Simulation summary

fluorite CaF₂, under uniaxial strain of -2% in the [110] direction by DFT-PBEsol → lowest optical phonon at the zone centre (negative if imaginary) 239.2 cm⁻¹, mean electronic relative permittivity 2.329, long-wavelength refractive index (mean over directions) 1.526; vs experiment: unstrained CaF2 (Fm-3m): electronic permittivity = 2.04, refractive index = 1.43 (typical value)
orthorhombic La₂Au₃Si (space group Pmm2) by DFT-PBEsol → lowest optical phonon at the zone centre (negative if imaginary) 52.31 cm⁻¹